Simulation summary

When an O atom (neighbours Ga at 1.93 Å (which has 4 O), Zn at 1.97 Å (4 O), In at 2.24 Å (5 O), In at 2.25 Å (4 O); 2.79 Å from the defect) at an O vacancy (charge 0; the missing O was bonded to 1 In and 2 Ga; nearest metals In at 1.1 Å, Ga at 1.5 Å, Ga at 3.2 Å, Ga at 3.3 Å and Ga at 3.4 Å) in amorphous In-Ga-Zn oxide (In:Ga:Zn = 1:4:1) (1 eV broadening, energy scale calibrated to ZnO's measured peak) is calculated with r2SCAN with half a core hole (remark: not checked against measurements; a learned potential made the glass; includes a lasting rearrangement of the glass), the peak cross-section of the O K-edge absorption (1st of 3 peaks) is 1.03 Mb, the peak cross-section of the O K-edge absorption (2nd of 3 peaks) is 1.33 Mb and the peak cross-section of the O K-edge absorption (3rd of 3 peaks) is 0.67 Mb.
We ran r2SCAN + Kubo-Greenwood on PBEsol geometries on a random distribution of Ag on the Ir sublattice of Ir (iridium) in Fm-3m, cubic (mean over directions with stationary atoms, 12.0 defects for every 100 sites of the host lattice) and found that its residual resistivity is 38.6 μΩ cm and its residual resistivity per defect concentration is 3.2 μΩ cm per % of sites.
When the reaction Mo((CH3)3CN)2(N(CH3)2)2* → Mo((CH3)3CN)2(N(CH3)2)* + N(CH3)2* on Mo(110) precovered with 2.3 (CH3)3CN per nm² (periodic surface cell of 1.75 square nanometres) is calculated with harmonic transition-state theory on optB88-vdW//rev-vdW-DF2 (remark: the same calculation in rev-vdW-DF2 missed its lab check on clean surfaces' barriers; may be too fast, as any rise to the separated fragments isn't counted), the log10 of the forward rate constant in s⁻¹ (200 °C) is 7.9, the log10 of the forward rate constant in s⁻¹ (300 °C) is 8.8, the log10 of the forward rate constant in s⁻¹ (400 °C) is 9.4 and the log10 of the reaction probability per collision from the gas (300 °C, if the layer doesn't block it) is 0.0.
We ran HSE06 on r2SCAN geometries on a Ga atom (bonded to 4 O and 1 H; to 4 O without the defect; 1.81 Å from the defect) at an O vacancy with one H 2.1 Å away (charge -1; as H on metal; the missing O was bonded to 3 Ga; the metals nearest to the vacant site are Ga at 1.5 Å, Ga at 1.7 Å, Ga at 2.5 Å, Ga at 3.5 Å and Zn at 3.5 Å) in amorphous Ga-Zn oxide (Ga:Zn = 5:1) (remark: such values missed their lab check; a learned potential made the glass; metals trap two of the electrons) and found that its quadrupole coupling C_Q of ⁷¹Ga is -18.3 MHz.
We ran r2SCAN+rVV10 on Sc adatom on free-standing 1H-WSe₂ monolayer with a WSe_6 vacancy, one W removed with all six nearest Se (at the saddle point for penetration through the sheet) and found that its distance from the sheet's mid-plane is 1.17 Å, its Bader charge of Sc is 1.62 e, its Hirshfeld moment of Sc is 0.09 μB, its net spin moment is 1 μB, its shortest Sc-Se distance is 2.59 Å and its shortest Sc-W distance is 2.93 Å.
We ran r2SCAN+rVV10 on a vacuum-separated ZrO₂ (100) slab containing 6 cation planes and constructed from the nonpolar orthorhombic structure (space group Pbcn) (each surface loses 1 O per 29 Å² cell and gains 2 F per O lost, hkl referred to a 5.0 × 5.6 × 5.2 Å cell) (remark: the same calculation in HSE06 missed its lab check; the Pbcn crystal isn't quite a minimum; the k-mesh can miss a band edge) and found that its ionisation energy (from the bulk band edge, mean of both faces) is 9.02 eV.
When an O atom (bonded to 1 Ga and 2 Zn; 3.06 Å from the defect) at an O vacancy holding two H (charge 0; as two H on metals; the missing O was bonded to 4 Zn; nearest metals Zn at 1.6 Å, Zn at 2.1 Å, Zn at 2.1 Å, Zn at 2.7 Å and Zn at 3.5 Å) in amorphous Ga-Zn oxide (Ga:Zn = 1:5) is calculated with r²SCAN (remark: not checked against measurements; a learned potential made the glass; includes a lasting rearrangement of the glass; with the core hole its sign may differ), the initial-state O 1s binding-energy shift (relative to its element's mean in the defect-free film) is -0.24 eV and the initial-state O 1s binding-energy shift (relative to the same atom without the defect) is 0.03 eV.
When an additional Ar atom in a-WSi₂ (in one cell, at the most stable site, with nearby atoms Si 2.72, Si 2.78, Si 2.86, Si 2.92, Si 3.05, Si 3.13, Si 3.37, W 3.37, Si 3.40, Si 3.42, Si 3.43, W 3.44, W 3.63, W 3.70, W 3.72, W 3.73, W 4.07, W 4.19 Å away, without zero-point energy) is calculated with PBEsol on rescaled r2SCAN geometries (remark: not checked against measurements; a site's energy may be too low, if the glass itself settled; a most stable site has a host atom moved to another place, and a lower one may have been missed; a learned potential made the glass), the solution energy at the most stable site (per atom, from Ar gas) is 3.46 eV.
When a La–C defect pair (La(Al)–C(Al)) in corundum (aluminum(III) oxide) (charge +1, C1 symmetry, local vibrational mode: the 2nd highest of 3) is calculated with r²SCAN (remark: its lab check passed, but had no case like this), the isotope shift of the harmonic wavenumber (¹³C in place of ¹²C at the defect's C) is -40.8 cm-1.
When one S atom on free-standing graphene with a six-atom hole (one ring) (where it lands) is calculated with RPBE-D3(0) on r2SCAN+rVV10 geometries, the size of the largest atomic moment that opposes the main one (in its PAW sphere) is 0.52 μB and the size of the largest atomic moment (in its PAW sphere) is 0.52 μB.
When layered hexagonal AlN co-doped with 16.7 cat% Mg and 16.7 cat% Zr, held flat (lattice-matched in plane to wurtzite (0001), biaxially strained by +3%, one SQS supercell (Al₃₂Mg₈Zr₈N₄₈)) is calculated with LDA (remark: not checked against measurements), the lattice constant a is 3.323 Å and the lattice constant c is 4.344 Å.
When interstitial Ga near the a-SiO₂/a-InGaZnO₄ interface (model 2) (0.5 Å into the amorphous InGaZnO4 from interface 2, bonded to 5 O at charge +3, bonded to 1 In + 3 O at charge +1) is calculated with HSE (remark: one site in one model; a metastable level; the glass itself may hold the carrier; includes a wider rearrangement of the stack; the defect moves or rebonds away from this site; not converged with the cell's size; this method missed its lab check; includes rebonding), the vertical level above valence band of amorphous InGaZnO4 (charge +2 to +1) is 3.14 eV, the relaxation energy after the vertical transition (charge +2 to +1) is 1.28 eV, the vertical level above valence band of amorphous InGaZnO4 (charge +1 to +2) is 0.13 eV, the relaxation energy after the vertical transition (charge +1 to +2) is 1.73 eV and the mass-weighted displacement ΔQ between the charge states (+2/+1) is 23.4 amu^½ Å.
We ran r²SCAN on CuI (copper monoiodide) in F-43m, cubic (tensile loading in the [100] direction, uniaxial stress state) and found that its transverse strain (along [010], at 15% tensile strain) is -5.2 %, its transverse strain (along [010], at 17.5% tensile strain) is -5.8 %, its transverse strain (along [010], at 20% tensile strain) is -6.4 %, its transverse strain (along [010], at 22.5% tensile strain) is -7.0 %, its transverse strain (along [010], at 25% tensile strain) is -7.5 % and its transverse strain (along [010], at 27.5% tensile strain) is -8.0 %.
When an O–N defect pair (O(P)–N(P)) in zinc blende gallium monophosphide (charge +1, atom: Ga with 1 N at 1.96 Å and 2 P at 2.34 Å, 2.0 Å from the defect) is calculated with r2SCAN ΔSCF (remark: such values missed their lab check, which had only other elements; one k-point can split like atoms by about 0.3 eV), the core-level Ga 2p binding-energy shift (relative to the perfect crystal) is 1.18 eV, the initial-state part of the Ga 2p shift (relative to the perfect crystal) is 1.06 eV and the final-state (screening) part of the Ga 2p shift (relative to the perfect crystal) is 0.12 eV.
We ran r²SCAN on the W atom at the coherent Ir/Ru interface with Ir(111) ∥ Ru(0001) (one solute atom per 0.77 nm², with Ru strained 0.5% and 0.5% to fit a 1:1 surface-cell match at 0° rotation) (remark: not checked against measurements; an idealized interface, with no sites tried inside the Ru; the conductor would break within itself first) and found that its free-surface segregation energy from a substitutional site in bulk Ir (negative if bound) (solute on the Ru fracture surface) is 2.89 eV.
When an In atom (neighbours O at 2.08, 2.10 and 2.11 Å; H at 1.77 and 2.19 Å; nearest metal Ga at 3.19 Å; 1.77 Å from the defect) at an O vacancy holding two H (charge 0; as two H on metals; the missing O was bonded to 1 In and 2 Ga; nearest metals In at 1.9 Å, Ga at 2.0 Å, Ga at 2.5 Å, Ga at 3.2 Å and Ga at 3.6 Å) in amorphous InGaZnO_x (In/Ga/Zn molar ratio 2/3/1) is calculated with r²SCAN (remark: not checked against measurements; a learned potential made the glass; includes a lasting rearrangement of the glass; with the core hole its sign may differ), the initial-state In 1s binding-energy shift (relative to its element's mean in the defect-free film) is 0.28 eV and the initial-state In 1s binding-energy shift (relative to the same atom without the defect) is 0.36 eV.
When Rh at the Si position (Rh(Si)) in beta-trisilicon tetranitride in P6₃/m, hexagonal (+1 charge state, excluding phonon scattering by free carriers, isotropic average) is calculated with PBEsol (partly with r2SCAN force constants) + T-matrix and Boltzmann transport (remark: the same calculation in r2SCAN missed its lab check on dopants that give free carriers; the defect's scattering is probably a little low; may not be converged in the phonon mesh; this method makes the pure crystal's conductivity far too high; a defect's relative effect may be much too large), the threshold defect concentration (lowering the lattice thermal conductivity at 300 K by 10%) is 2.1e+18 cm⁻³ and the threshold defect concentration (lowering the lattice thermal conductivity at 300 K by 50%) is 3.4e+19 cm⁻³.
When Fe on Ga's site next to S on N's site in wurtzite GaN in P63mc (charge 0, Cs symmetry, local vibrational mode: the 2nd highest of 3, in a phonon gap) is calculated with r²SCAN (remark: its lab check passed, but had no case like this), the isotope shift of the harmonic wavenumber (³⁴S in place of ³²S at the defect's S) is -9.0 cm-1.
When a C atom (bonded to 2 H and 2 C; one of 2 alike) of intact adsorbed (1,3-cyclohexadiene)(methylcyclopentadienyl)iridium on Cu(111) (clean surface) (adsorbate coverage of 0.67 per nm²) is calculated with RPBE ΔSCF on r2SCAN+rVV10 geometries (remark: its lab check passed, but had no case like this; partly dissociated, with a bond stretched by over 18%; a charge-transfer final state, so the main line may lie higher), the core-level C 1s binding energy (from the Fermi level, calibrated to one measured line) is 285.12 eV.
We ran B3LYP-D4/C-PCM on the first transition structure for hydrolytic scission of the Si-O bond of Si(OSiH₃)(OH)₂-OSiH₃, a molecular model of SiO₂, in water (2 further explicit waters, in pure water, associative path; at this point: Si-O forms) and found that its Si-O distance (bond to the leaving group) is 1.636 Å, its magnitude of the imaginary frequency is 90 cm-1, its Si-O distance (forming bond) is 2.207 Å and its angle between the forming bond and the bond to the leaving group is 82 degrees.
When a surface Hf atom (bonded to 6 O; 2.3 Å below the adsorbate-free surface's top heavy atom) beside intact adsorbed hexafluoroacetylacetone (enol) on hydroxylated (-111) facet of m-HfO₂ bearing 2.3 terminal and 2.3 bridging OH groups plus 2.3 adsorbed H₂O per nm² (adsorbate coverage of 0.76 per nm²) is calculated with r2SCAN+rVV10 (remark: at best metastable, as a reacted form is lower; a bond of the surface opens), the shortest bond length Hf-O is 1.97 Å and the longest bond length Hf-O is 2.24 Å.
When diffusion of the interstitial F along the Σ5 (310)[001] symmetric tilt grain boundary in CsCl-type NiAl is calculated with RPBE (remark: not checked against measurements; a path might leave an antisite behind), the migration barrier (along [1-30]) is 1.36 eV, the migration barrier in the easiest direction minus the bulk's is 0.37 eV and the migration barrier in the easiest direction minus the bulk's, plus the segregation energy is -1.67 eV.
When heavily I-doped ZnO (P6₃mc) at a doping level of 5.9×10²⁰ cm⁻³ (1.39% of O replaced) (periodically repeated neutral dopants, lattice constants fixed at the undoped r2SCAN values, no SOC) is calculated with TASK on r2SCAN geometries (remark: not checked against measurements), the Fermi level above the conduction band edge (undoped host with as many electrons in jellium) is 0.793 eV.
When near-interface N_O plus H in an a-Al₂O₃/a-InGaZnO₄ stack (in the amorphous Al₂O₃, 2.7 Å away from interface 1) is calculated with HSE (remark: one site in one model; the passivant doesn't stay bonded at the defect; its depth differs with its charge), the net spin moment (charge state +6) is 0.00 μB.